{"formula": "Pb2SSe", "sg": "P3m1", "xc": "GGA-PBEsol", "E_form [eV/atom]": -0.4}
{"formula": "Cd4Hg3SeTe6", "sg": "#160", "xc": "PET-MAD-S 1.6 (machine-learned potential)", "E_form [eV/atom]": -0.4}
{"formula": "BiNi3Sn3", "sg": "#8", "xc": "GGA-PBE", "E_form [eV/atom]": -0.2}
{"formula": "C2InV", "sg": "#186", "xc": "GGA-PBE", "E_form [eV/atom]": 0.6}